Computed values

CdAlAsSe (space group R3m, No. 160), -1% biaxial strain in the (0001) plane; DFT (r2SCAN); a-axis length 4.079 Å; unit-cell edge length c 20.87 Å; density ρ 4.859 g/cm^3; average nearest-neighbour interatomic distance 2.475 Å; minimum first-shell coordination distance d_min of Se 2.417 Å; maximum first-shell Se–neighbour separation r_max 2.643 Å
PdPt2Sb2 (space group R-3m, No. 166), -2% uniaxial strain along [1-100]; DFT (r2SCAN); a-axis length 3.983 Å; unit-cell edge length c 21.34 Å; density ρ 12.37 g/cm^3; average nearest-neighbour interatomic distance 2.652 Å; minimum first-shell coordination distance d_min of Pd 2.795 Å; maximum first-shell Pd–neighbour separation r_max 2.813 Å
ordered Si0.5Ge0.5 (space group P-6m2, No. 187), at 1.5 GPa; DFT (r2SCAN); a-axis length 3.883 Å; unit-cell edge length c 6.417 Å; density ρ 3.992 g/cm^3; average nearest-neighbour interatomic distance 2.367 Å; minimum first-shell coordination distance d_min of Si 2.352 Å; maximum first-shell Si–neighbour separation r_max 2.383 Å
InSiTe3 (space group P-31m, No. 162); HSE06+D3; a-axis length 7.050 Å; unit-cell edge length c 7.302 Å; density ρ 5.555 g/cm^3; average nearest-neighbour interatomic distance 2.561 Å; minimum first-shell coordination distance d_min of Te 2.501 Å; maximum first-shell Te–neighbour separation r_max 2.501 Å
Y4N3 (space group Pm-3m, No. 221); DFT (r2SCAN); a-axis length 4.900 Å; density ρ 5.614 g/cm^3; average nearest-neighbour interatomic distance 2.450 Å
CrRh2Sn (space group I4/mmm, No. 139), +1% uniaxial strain along [110]; DFT (r2SCAN); a-axis length 4.128 Å; unit-cell edge length c 7.136 Å; density ρ 10.28 g/cm^3; average nearest-neighbour interatomic distance 2.728 Å; minimum first-shell coordination distance d_min of Rh 2.728 Å; maximum first-shell Rh–neighbour separation r_max 2.933 Å [expt.: unstrained CrRh2Sn (tetragonally distorted Heusler, I4/mmm): a = 4.093, c = 7.291 Å]
AlGaTe3 (space group Cc, No. 9); hybrid DFT (HSE06); a-axis length 7.426 Å; unit-cell parameter b 12.66 Å; unit-cell edge length c 7.424 Å; density ρ 4.902 g/cm^3; average nearest-neighbour interatomic distance 2.596 Å; conventional-cell β 111.4 °
Y2Ni2Ga (space group Immm); DFT-PBEsol; a-axis length 4.131 Å; unit-cell parameter b 5.285 Å; unit-cell edge length c 8.176 Å; density ρ 6.790 g/cm^3; average nearest-neighbour interatomic distance 2.610 Å